Calculated properties

RuO4 adsorbed on bare β-Ga2O3(010), coverage 0.73 per nm², intact; r²SCAN+rVV10 (remark: the gap nearly closes, so it's sensitive to the cell and method; the surface is metastable, as it has a lower form); shortest adsorbate–surface Ru–O distance 2.28 Å; shortest adsorbate–surface O–Ga distance 1.91 Å; largest change in Ru-O bond length on adsorption 0.117 Å